Calculated properties

GaAl₅N₆ (No. 156), Al-site Si (Si_Al) (site 3 of 5), doped with 20% silicon by DFT (PBEsol) -> length of lattice vector a 3.128 Å, c lattice constant 15.04 Å, mean distance between the dopant and its 4 nearest neighbours 1.853 Å, lattice volume change on a per-atom basis -0.108 %
MnP-type NiSi(0 0 1), film thickness 11.0 Å by r2SCAN+rVV10 -> surface energy σ 2.32 J m⁻²
ordered Zr₀.₅Hf₀.₅O₂(0 1 0) (No. 11), film thickness 6.9 Å by DFT (PBE) -> EA 2.40 eV
alpha-quartz GeO₂(0001) (No. 154), film thickness 7.6 Å by DFT (PBEsol) -> surface energy σ 0.85 J m⁻²
ordered CuIn₀.₅Al₀.₅O₂ (No. 164), neutral Al antisite on the Cu site (Al_Cu), periodic cell with 32 atoms by HSE06 hybrid DFT -> theoretical largest spacing between adjacent energy levels near the Fermi level 1.279 eV, theoretical highest occupied to lowest unoccupied eigenvalue gap 1.002 eV
Ge2CO2 (I-4m2) by HSE06@PBE -> theoretical smallest direct gap 2.741 eV
monoclinic GaAlO₃, neutral Ga vacancy (V_Ga), supercell size: 30 atoms, reference: pure elements by revPBE (remark: doubtful: it includes the strain energy of another functional's geometry) -> ΔE_f 9.21 eV
HfZr₂N₃(1 0 0) (No. 12), film thickness 6.9 Å by DFT (PBEsol) (remark: doubtful: it includes the strain energy of another functional's geometry) -> surface energy σ 1.76 J m⁻²
Hf₂S (No. 194), Hf-site Zr (Zr_Hf), site fraction 1/16 by DFT (PBEsol) (remark: doubtful: it includes the strain energy of another functional's geometry) -> substitution energy E_sub -0.21 eV
Ba4Sr (I4/m) by r2SCAN meta-GGA -> D(E) averaged from about 0.2 eV below to about 0.2 eV above E_F 1.144 states/eV per atom
In3Ga4P2As5 (R3m) by DFT (PBEsol) -> formation enthalpy -0.24 eV/atom
CSi₅ (No. 12), C-site P (P_C), site fraction 1/6 by DFT (PBE) -> substitution energy E_sub -1.20 eV
NaC(1 1 0) (No. 142), film thickness 7.2 Å by PBE+D4 -> ionization potential 4.97 eV
ordered PtTe₀.₂₅S₀.₇₅Se (No. 143), neutral Se vacancy (V_Se) (site 1 of 2), periodic cell with 36 atoms by DFT (PBEsol) -> average outward breathing displacement of the defect's nearest neighbours -0.010 Å, maximum host-atom displacement Δr_max 0.076 Å
ordered SnS₀.₅Se₀.₅(1 0 0) (No. 31), film thickness 4.1 Å by HSE06 hybrid DFT -> theoretical energy band gap 1.46 eV
ordered YTa₀.₅Nb₀.₅O₄ (No. 5) by revTPSS (remark: doubtful: it includes the strain energy of another functional's geometry) -> formation enthalpy -3.23 eV/atom